[r2SCAN+rVV10] clean (0001) surface of ruthenium, surface Ru atom (bonded to 9 Ru, and to C and Ni of the adsorbate; 0.1 Å above the adsorbate-free surface's top heavy atom; one of 2 alike) beside the adsorbed product of the step Ni(CO)4 → Ni(CO)3* + CO*, 0.99 nm⁻² coverage (remark: the product may have lower forms): lower end of the Ru–Ru bond-length range = 2.67 Å, largest bond length d(Ru–Ru) = 2.81 Å, interatomic distance of the Ru-C bond (substrate to adsorbate) = 1.91 Å, interatomic distance of the Ru-Ni bond (substrate to adsorbate) = 2.56 Å